formula  functional  remark  standard deviation over sites of the reaction energy of filling the O vacancy (from ½N2, charge 0 when empty and -1 when filled, Fermi level at the conduction band minimum) [eV]  standard deviation over sites of the reaction energy of filling the O vacancy (from ½N2, charge +2 when empty and -1 when filled, Fermi level at the conduction band minimum) [eV]
substitutional nitrogen impurity (N_O) in amorphous InGaZnO4 prepared by melt quenching at 270 K/ps  DD-PBE0  a learned potential made the glass; not checked against measurements, and a related check on crystals missed; the sites that gave a value needn't be typical  0.55  0.96